DFT results

Formula & Symmetry & System & Method & Remark & Result \\
\hline
otherwise H-covered Si(001)-2×1, with one Ga atom in the nearest like top site that isn't bonded to the site & - & reaction Cl* + H* → HCl(g) (recombinative desorption) at the two atoms of one dimer (Si-Cl and Si-H), no H on Ga, 2.36 nm² cell & transition-state theory on HSE06-D3(BJ)//r2SCAN+rVV10 & r2SCAN+rVV10 missed its lab check on barriers; the products lie above the transition state; the saddle may be that of another motion & decadic logarithm of the kinetic constant for passing over the barrier, k in s⁻¹, at 400 °C -5.4; decadic logarithm of the kinetic constant for passing over the barrier, k in s⁻¹, at 600 °C -0.7; decadic logarithm of the kinetic constant for passing over the barrier, k in s⁻¹, at 800 °C 2.2; decadic logarithm of the kinetic constant for passing over the barrier, k in s⁻¹, at 1000 °C 4.3 \\
gas-phase dissociation TaCl3(NMe2)⁻ → TaCl3⁻ + NMe2 & - & - & ωB97M-V//ωB97X-D3(BJ) & not checked against measurements; a ground state's spin is unsure; spin-contaminated & dissociation energy at 0 K 3.57 eV \\
vacuum-separated HfO2 (010) slab containing 6 cation layers and constructed from the monoclinic structure (space group P21/c) & - & HCl coverage of 1 per 26 Å² on each side & r2SCAN on r2SCAN+rVV10 geometries & not checked against measurements; sensitive to the arrangement of H & unsigned vacuum potential jump ΔV_vac between opposite faces 0.00 eV \\
Al(CH3)2Cl adsorbed on Al/Co-terminated CoAl(110) precovered with 1.9 (EtCp) per nm² & - & 1.6 nm² cell & r2SCAN+rVV10//rev-vdW-DF2 & the same calculation in rev-vdW-DF2 missed its lab check on clean surfaces; the program warned about an electronic state; it may split as it lands; the slab's lower magnetic state isn't used & adsorbate binding energy (negative = attractive) -1.83 eV \\
reaction Ru(Me-amd)(CO)* → Ru(CO)* + Me-amd* on Ru(0001) precovered with 9.8 O per nm² & - & 1.02 nm² cell, Me-amd: N,N'-dimethylacetamidinate & RPBE//rev-vdW-DF2 & DFT didn't follow the whole path & E_a from the adsorbed reactant 2.15 eV; reverse barrier referenced to the products adsorbed separately 1.36 eV \\
vacuum-separated Hf0.5Zr0.5O2 (110) slab containing 16 cation layers and constructed from the monoclinic structure (space group P21/c) & - & clean surfaces, Hf and Zr occupying alternate lattice planes & r2SCAN+rVV10 & not checked against measurements & effective coordination number in cation layer 7, counted from the surface with the higher vacuum level 6.7; effective coordination number in cation layer 8, counted from the surface with the higher vacuum level 6.7; effective coordination number in cation layer 9, counted from the surface with the higher vacuum level 6.7; effective coordination number in cation layer 10, counted from the surface with the higher vacuum level 6.7; effective coordination number in cation layer 11, counted from the surface with the higher vacuum level 6.7; effective coordination number in cation layer 12, counted from the surface with the higher vacuum level 6.7 \\
O interstitial in amorphous In-Ga-O (In:Ga = 2:1) & - & charge 0, as a peroxide ion, with O bonded to Ga at 2.02 Å, Ga at 2.02 Å, In at 2.30 Å, and O bonded to In at 2.20 Å, In at 2.21 Å & r2SCAN & a learned potential made the glass & r(O–O) 1.475 Å; largest harmonic vibrational wavenumber with only the defect atoms free to move 853 cm-1; average Bader effective charge of the O in question -0.70 e \\
vacancy of Se beside a vacancy of Se across the layer in free-standing monolayer GeSe (puckered) & - & - & rev-vdW-DF2 & the same atoms are lower as another defect; its spin or shape changed in this method; such values missed their lab check & donor level (0/+) above E_v -0.31 eV; donor level (0/+) below E_c 1.50 eV; charge-state transition energy E(+1/0) on the absolute vacuum scale -5.02 eV \\
reaction Al(N(CH3)2)2(EtCp)* → Al(N(CH3)2)2* + (EtCp)* on Al-terminated RuAl(100) & - & - & RPBE//rev-vdW-DF2 & this method puts whole depositions too far uphill & ΔE of reaction with adsorbates at infinite separation -0.29 eV \\
hydroxylated α-quartz SiO2(0001) (9.7 geminal silanols/nm²) & - & etch step (*O)2SiCl2 + Cl2(g) → (*O)SiCl3 + *OCl (Cl2 breaking the Si-O back bond), computational cell spanning 1.44 nm² in the surface plane & HSE06-D3(BJ)//r2SCAN+rVV10 & not checked against measurements & ΔE_ads prior to reaction (< 0 when bound) -0.26 eV; reaction energy from separated reactants to product 2.22 eV \\
amorphous Ga2O3 & - & O atom (neighbours Ga at 1.97 Å (which has 4 O), Ga at 2.00 Å (5 O), Ga at 2.03 Å (5 O), Ga at 2.24 Å (5 O)), defect-free, quenched sample 2, 1 eV broadening, energy scale calibrated to ZnO's measured peak & r2SCAN with a full core hole & such values missed their lab check; a learned potential made the glass & X-ray absorption onset E_onset at the O K edge (0.25 Mb criterion) 532.68 eV; O K-edge XAS centroid (528–548 eV) 538.71 eV; oxygen K-edge absorption peak energy (1st of 4 peaks) 534.0 eV; O K-edge NEXAFS peak energy (2nd peak out of 4) 536.2 eV; E_peak (O K-edge absorption, peak 3 of 4) 538.4 eV; 4th peak energy in O K-XANES (of 4 peaks) 540.9 eV \\
HBr on Ir(111) precovered with 0.25 ML O in fcc sites, (2×2) cell & - & undissociated, 0.98 molecules/nm² & r2SCAN+rVV10 & at best metastable, as a reacted form is lower in r2SCAN+rVV10 & closest bonding distance of adsorbate Br to surface Ir 2.62 Å; shortest H-bond distance r(H···O), adsorbate Br-H donor 1.93 Å; largest Δr(Br–H) upon adsorption 0.038 Å \\
clean (111) facet of Cu & - & reaction PhSH → SPh* + H* (by S-H scission; PhSH = benzenethiol), cell footprint 0.88 nm² & r2SCAN+rVV10 & - & d_TS(S–H) of the bond cleaved in the reaction 1.70 Å; lower bound on ν_imag of the transition state 748 cm-1; zero-point energy correction to the transition-state energy relative to the separated reactants -0.16 eV \\
a-Ga-Zn-O (cation ratio Ga:Zn = 2:1) & - & O atom (bonded to 2 Ga and 2 Zn; 3.77 Å from the defect) at interstitial H (charge +1; as a hydroxyl; nearest metals Ga at 2.4 Å, Zn at 2.5 Å, Zn at 2.5 Å, Ga at 2.7 Å and Ga at 2.8 Å) & LAK on r2SCAN geometries & such values missed their lab check; a learned potential made the glass; the sign means little, as η is near 1 & ¹⁷O quadrupole coupling constant (C_Q) -2.25 MHz \\
(001)-oriented silicon with an otherwise bare 2×1 surface and rebonded SB step edges & - & reaction Cl* + H* → HCl(g) (recombinative desorption) at the two atoms of the upper terrace's last dimer (Si-Cl and Si-H), cell cross-section 4.73 nm² parallel to the surface & r2SCAN+rVV10 & other bonds change too; the steps were kept buckled, though a level form with spins is lower in some methods & change in zero-point energy on reaction to the separated products -0.08 eV \\
reaction Al(C2H5)(acac)* → Al(acac)* + C2H5* on Al/Rh-terminated RhAl(110) & - & acac: acetylacetonate & harmonic transition-state theory on rev-vdW-DF2 & this method missed its lab check on barriers & log10(k_1/s⁻¹), forward step, T = 200 °C 5.4; log10(k_1/s⁻¹), forward step, T = 300 °C 7.1; log10(k_1/s⁻¹), forward step, T = 400 °C 8.3; log₁₀(k_−1/s⁻¹), reverse step, per site with θ = 1 for each reacting adsorbate, T = 300 °C 7.3 \\
gas-phase reaction MgCp(SH) → MgCp + SH & - & - & ωB97M(2)//PBE0-D3(BJ) & not checked against measurements & bond dissociation enthalpy, ΔH_298 346.3 kJ/mol \\
bare Mo(110) & - & reaction [C6H5N]H* + MoCl5 → [C6H5N]MoCl4* + HCl at a full inhibitor layer of aniline (bound by aniline → C6H6N* + ½ H2; 2.6 per nm²), 1.54 nm² cell & optB88-vdW//r2SCAN+rVV10 & not checked against measurements & ΔE‡ relative to the separated reactants -0.61 eV; ΔE_rxn (separated reactants → adsorbed products) -1.38 eV; energy of the separated products relative to the separated reactants -0.74 eV \\
interstitial N at the metastable form of the coincidence interface of Si-terminated NiSi2(111) with N-terminated TiN(111) & - & area per solute 0.88 nm², supercell with 7:12 surface cells, rotation angle 10.9°, in-plane strains in TiN of -2.8% and -2.8% & PBEsol & the same calculation in r2SCAN missed its lab check; an idealized interface, with no sites tried inside the TiN; the clean interface may be only metastable; the conductor would break within itself first; the fracture surfaces are metastable & change in Griffith work of interfacial separation per solute atom (Rice-Wang, negative if embrittling), solute on the TiN fracture surface 0.09 eV \\
low-density amorphous InGaZnO4 (5.24 g/cm³) & - & O atom (bonded to 2 In and 2 Zn; 2.77 Å from the defect) at an O vacancy holding two H (charge 0; as two H on metals; the missing O was bonded to 2 In and 2 Zn; nearest metals Zn at 2.1 Å, In at 2.2 Å, Zn at 2.6 Å, In at 3.2 Å and Ga at 3.4 Å) & LAK on r2SCAN geometries & such values missed their lab check; a learned potential made the glass; includes a lasting rearrangement of the glass & ¹⁷O quadrupole coupling constant (C_Q) 2.32 MHz \\
polar orthorhombic (Pca21) Hf0.5Zr0.5O2 with Ga on 6.25% of the cation sites and Ta on 6.25% of the cation sites & - & stress-free, one quasi-random Hf14Zr14Ga2Ta2O64 cell, uniform polarization reversal with the polar and spacer layers swapping roles & HSE06 on r2SCAN+rVV10 geometries & another path to the same state is lower & theoretical band gap (at the transition state) 5.69 eV \\
wurtzite BeO & No. 186 & substitutional zinc impurity at the beryllium site (Zn_Be) & r2SCAN with HSE06 band edges & such peaks were too low in GaN & luminescence peak if a centre of charge -2 captures a hole radiatively 6.51 eV \\
Pt(111)/wz-Al0.67Sc0.33N(0001)/Pt(111) heterostructure under short-circuit conditions & - & 8 cation planes thick, ordered alloy with zigzag chains of the rarer cation, at +2% biaxial strain, fcc Pt strained to fit the film, abrupt single-domain model, planes counted from the interface that the polarization points away from & r2SCAN+rVV10 & not checked against measurements & average cation Bader charge in cation layer 1 2.23 e; average cation Bader charge in cation layer 2 2.23 e; average cation Bader charge in cation layer 3 2.23 e; average cation Bader charge in cation layer 4 2.23 e; average cation Bader charge in cation layer 5 2.23 e; average cation Bader charge in cation layer 6 2.23 e \\
free pair of neutral argon and germanium atoms & - & lowest electronic state found, unrestricted calculation & scalar-relativistic LDA & unlike r2SCAN's & net unpaired electron count at an internuclear distance of 0.5 Å 2 \\